crystal & space group & theory & remark & result \\
\hline
rhombohedral Hf₂TaZr₃N₆ & No. 155 & HSE12+SOC & - & electronic DOS in a window of about ±0.4 eV centered on the Fermi energy 0.221 states/eV per atom \\
tetragonal Pd₆Au₂Zn₃Cd & No. 107 & AM05 & - & electronic DOS in a window of about ±0.4 eV centered on the Fermi energy 0.252 states/eV per atom \\
orthorhombic Ta₄NbMo & No. 38 & r2SCAN+SOC & - & electronic DOS in a window of about ±0.4 eV centered on the Fermi energy 1.133 states/eV per atom; energy relative to the composition-weighted average of Nb₅Mo and Ta₅Mo in their Cmmm forms -9.282 meV atom⁻¹ \\
triclinic Cu₃Ag₃O₂ & No. 1 & GGA-PBEsol & - & electronic DOS in a window of about ±0.4 eV centered on the Fermi energy 0.295 states/eV per atom; G_Hill 33.14 GPa; aggregate Young's modulus Y (VRH) 91.77 GPa; frequency of the highest optical mode at Γ in the computed cell 473.0 cm^-1; energy relative to the composition-weighted average of Ag₃O and Cu₃O in their P3̄1m forms 19.68 meV atom⁻¹; Poisson's ratio (Voigt–Reuss–Hill average) 0.385 \\
ZrZnIn & P63/mmc & HSE & - & electronic DOS in a window of about ±0.4 eV centered on the Fermi energy 0.291 states/eV per atom \\
rhombohedral Ti₂FeAl₃ & No. 166 & MVS & - & electronic DOS in a window of about ±0.4 eV centered on the Fermi energy 0.651 states/eV per atom; spin polarization near the Fermi level -20.52 %; maximum spin magnetic moment on a single atom 2.571 Bohr magnetons \\
L11 CuNi & - & HSE & doubtful & electronic DOS in a window of about ±0.4 eV centered on the Fermi energy 0.186 states/eV per atom; spin polarization near the Fermi level 28.88 %; frequency of the highest optical mode at Γ in the computed cell 262.2 cm^-1; maximum spin magnetic moment on a single atom 1.159 Bohr magnetons \\
monoclinic YLu₃B₄ & No. 8 & WC & - & electronic DOS in a window of about ±0.4 eV centered on the Fermi energy 0.610 states/eV per atom \\